DFT results

1. monoclinic HfO$_2$ (space group P2$_1$/c, monoclinic), pair made of O-site N and the H interstitial (N$_{O}$–H$_{i}$), charge 0, on the O site with 3 Hf at 2.04 to 2.14 Å, atom: Hf with 6 O at 2.07 to 2.21 Å, 1 N at 2.11 Å and 1 H at 2.37 Å, 2.1 Å from the defect: PBEsol ΔSCF on r2SCAN geometries (remark: such values missed their lab check, which had only other elements; the frozen core may make Hf's shifts 10 to 20% too large) Hf 4f core-electron binding energy shift (ΔCEBE) relative to the pristine lattice -0.19 eV